adsorbate-free monoclinic HfO2(-111) surface, ordered monolayer of the phosphonic acid C2H7O3P (R-PO(OH)2 → RPO3H* + H*, R = ethyl, H* on a surface anion) by optB88-vdW on rev-vdW-DF2 geometries (remark: this kind of calculation missed its lab check; at one density or more, a proton has passed between the heads, so the equation gives their average form; at one density or more, protons moved, so the layer isn't quite the equation's product) -> optimal packing density in terms of energy per molecule, comparing 2.29 and 4.58 2.29 molecules/nm²
an extra Tl atom in hydrogenated amorphous silicon carbonitride (SiCN:H) with 39% H, mean over cells' lowest sites by DD-PBE0 on r2SCAN geometries (remark: not checked against measurements; the glass is a bond-switching model; this method may prefer other sites; a charge between them is left out, as it didn't stay on the guest) -> trap level Et − Ev (+3/+1) 0.69 eV
a-SiO2 surface, OH coverage 4.1 nm⁻², reaction O-H* + (O)2SiH(NMe2)* → (O)3SiH* + HNMe2 (later ligand exchange; following O-H* + SiH(NMe2)3 → O-SiH(NMe2)2* + HNMe2 and then O-H* + O-SiH(NMe2)2* → (O)2SiH(NMe2)* + HNMe2; the grafted Si is bonded to two O of the surface), surface supercell of 1.45 nm² by r2SCAN+rVV10 (remark: one patch of a glass that a learned potential made) -> R(H-N) in the transition-state geometry, new bond 1.11 Å, R(Si-O) in the transition-state geometry, new bond 2.57 Å, TS bond length of the O–H bond that is cleaved 1.45 Å, TS bond length of the Si–N bond that is cleaved 1.81 Å, lower bound on the imaginary frequency of the transition state 101 cm⁻¹
aqueous Si(OSiH3)3-OH + H3PO4 reaction (Si–O cleavage, SiO2 cluster model), 3 extra explicit H2O, [etchant] = 1 M, associative pathway by LC-ωPBE-D3(BJ)/SMD//B3LYP-D4 (remark: this method missed its lab check) -> product-complex free energy at 25 °C, referenced to the free reactants 10.2 kJ/mol
the aqueous equilibrium [Si(C4H5O6)(OH)3] ⇌ [Si(C4H4O6)(OH)3]⁻ + H⁺, ligand, in any protonation state: L-tartrate by DLPNO-CCSD(T)/CBS//B3LYP-D4 plus ωB97M-V/SMD solvation with no outer waters and a literature proton hydration energy (remark: the same calculation in ωB97M-V/SMD missed its lab check; the method's mean absolute error on like measurements is 4.4 log units) -> −log₁₀ Ka (T = 25 °C) 1.8
Si(001)-(2×1):H surface, band of the bend of GeH bonded to two Si (the lower in wavenumber of 2 such; one mode per cell) at the reacting site after the step H* + H* → H2(g) (with both atoms from the first of two neighbouring top atoms that aren't dimerised (SiH-H and GeH-H); each site atom also has an outer H), simulation cell of 2.4 nm² by r2SCAN+rVV10 (remark: the product may have lower forms) -> harmonic frequency 490 cm⁻¹, harmonic band position after H → D exchange 347 cm⁻¹
AlN2Ti (I41/amd), neutral N vacancy, N chemical potential set to that of the pure element by r2SCAN+rVV10 on rescaled r2SCAN geometries (remark: not checked against measurements) -> defect formation enthalpy ΔHf 4.33 eV
Zn/Ti co-doped zinc-blende AlN (4.17% Zn and 4.17% Ti, as fractions of cation sites), σ = 0, single SQS configuration, Al44Zn2Ti2N48 by r²SCAN (remark: not checked against measurements) -> energy referenced to the wurtzite polymorph 55.9 meV per formula unit
zinc blende GaN with La on 25% of the cation sites, stress-free, one quasi-random Ga36La12N48 cell by LDA (remark: not checked against measurements; sensitive to the k-mesh or electronic state) -> energy referenced to the wurtzite polymorph 69.2 meV per formula unit
Si-terminated PtSi(011) slab (axes b < a < c) carrying adsorbed Pt(CH2CHCH) by rev-vdW-DF2 (remark: this method missed its lab check) -> energy of formation from Pt(s), CH4(g) and H2(g) 2.43 eV
reaction SiFCl(g) + e⁻ → SiF⁺(g) + Cl(g) + 2e⁻ by ωB97M-V//ωB97X-D3(BJ) (remark: not checked against measurements) -> 0 K thermochemical limit for the reaction 11.90 eV
gas-phase dissociation SiMeCl2⁻ → SiCl2⁻ + CH3 by ωB97M-V//ωB97X-D3(BJ) (remark: not checked against measurements) -> dissociation energy at 0 K 3.12 eV
CuAl2 (I4/mcm), free-standing 1.98 nm thick (110) film, 19 atomic layers, both faces Al-terminated and cut 0.77 Å above the next Cu layer, 300 K, current along [1-1-1] by r²SCAN (remark: not checked against measurements) -> ballistic-limit G/W (chemical potential shift Δμ = -0.2 eV) 21.2 G₀/nm, ballistic-limit G/W (chemical potential shift Δμ = -0.1 eV) 21.4 G₀/nm, ballistic-limit G/W (chemical potential shift Δμ = +0.1 eV) 21.9 G₀/nm, ballistic-limit G/W (chemical potential shift Δμ = +0.2 eV) 21.0 G₀/nm
LuAu4 (I4/m), r2SCAN structure by r²SCAN -> (ρ₀λ)_a, constant mean free path 16.5 ×10⁻¹⁶ Ω m², ρ₀λ product along c (constant mean free path approximation) 15.6 ×10⁻¹⁶ Ω m², ρλ product (constant mean free path, from the direction-averaged conductivity) 16.2 ×10⁻¹⁶ Ω m²
the gas-phase dissociative ionization e⁻ + CF3CF2CHF2 → C2F5⁺ + CHF2 + 2 e⁻, parent molecule: 1,1,1,2,2,3,3-heptafluoropropane by r2SCAN-D4//ωB97X-D3(BJ) -> 0 K thermochemical limit for the reaction 12.85 eV
amorphous ternary oxide containing gallium and zinc in a mole ratio of 1 to 2, Zn atom (neighbours O at 1.93, 1.96 and 2.11 Å; H at 1.71 Å; nearest metal Zn at 2.84 Å; 1.71 Å from the defect) at an O vacancy holding one H (charge +1; as H on metal; the missing O was bonded to 4 Zn; nearest metals Zn at 1.8 Å, Zn at 2.0 Å, Zn at 2.5 Å, Zn at 3.0 Å and Ga at 3.0 Å) by r²SCAN (remark: such values missed their lab check; a learned potential made the glass; the sign means little, as η is near 1) -> ⁶⁷Zn quadrupole coupling C_Q (eQV_zz/h) 19.9 MHz, quadrupolar asymmetry 0.90
a-InGaZnO (In:Ga:Zn = 1:1:2), In atom (neighbours O at 2.04, 2.09, 2.14, 2.22 and 2.27 Å; nearest metal Ga at 2.99 Å; 2.83 Å from the defect) at interstitial H (charge +1; as a hydroxyl; nearest metals In at 2.5 Å, In at 2.6 Å, Zn at 2.7 Å, In at 2.8 Å and Zn at 2.8 Å) by r2SCAN ΔSCF (remark: not checked against measurements; a learned potential made the glass; without the cell's charged background, about 0.2 eV higher per unit of positive charge) -> In 3d XPS binding energy shift vs. the mean over In atoms in the defect-free film 0.24 eV
zinc-blende indium monophosphide, H interstitial, 1×10²⁰ cm⁻³ of defects in the +1 charge state, neglecting phonon-carrier scattering by PBEsol (partly with r2SCAN force constants) + T-matrix and Boltzmann transport (remark: the same calculation in r2SCAN missed its lab check on dopants that give free carriers; the defect's scattering is probably a little low; rough, as an atom is too loosely held to be harmonic) -> relative reduction in κph (300 K) 67 %, additional thermal resistivity at room temperature 39 m K/kW
Mo (Im-3m), interstitial F, most stable site, F next to 4 Mo, F taken from HF with release of H2 by r²SCAN (remark: not checked against measurements) -> dissolution energy neglecting zero-point vibrations 4.25 eV, solution energy E_sol including zero-point energy 4.23 eV
bare hexagonal La2O3(0001), surface O atom (bonded to H and 3 La; 0.4 Å above the adsorbate-free surface's top heavy atom) beside reacted acetic acid (split into C2H3O2 (on La) and H (on O)), coverage 0.83 per nm² by r2SCAN on r2SCAN+rVV10 geometries (remark: other products may be lower) -> O Bader charge (ground state) -1.38 e
the gas-phase dissociative ionization e⁻ + AsEt → As + C2H5⁺ + 2 e⁻ by CCSD(T)//ωB97X-D3(BJ) (remark: not checked against measurements) -> 0 K thermochemical limit for the reaction 10.23 eV
aqueous Si-Si cleavage reaction between HF and the Si(SiH3)2(OH)-SiH3 cluster model of silicon, 2 extra explicit H2O, [etchant] = 1 M, associative pathway by PBE0-D3(BJ)/SMD//B3LYP-D4 (remark: this method missed its lab check; the change with temperature is unreliable) -> log10 of the per-bond transition state theory rate in s⁻¹ at 80 °C in 1 M etchant -4.8
Al/Sc-terminated Al3Sc(111) with one Sc atom 0.2 Å below the surface replaced by H, H sits at the side of the vacancy, whose formation is included by r2SCAN+rVV10 on rescaled rev-vdW-DF2 geometries (remark: the same calculation in rev-vdW-DF2 missed its lab check on pure metals) -> substitution energy (H taken from gaseous ½ H2, Sc returned to solid Sc) 2.34 eV, E_seg (vs. equivalent site 4.9 Å deep, negative when this site is preferred) -0.77 eV
OH-terminated 4H-SiC(0001) (one OH per surface Si atom), reaction OH* + BuSH → SBu* + H2O (BuSH = butanethiol), supercell area of 0.98 nm² by r2SCAN+rVV10 (remark: on the hexagonally stacked one of this polytype's two terraces) -> Si-S distance of the bond formed in the reaction, in the product geometry 2.18 Å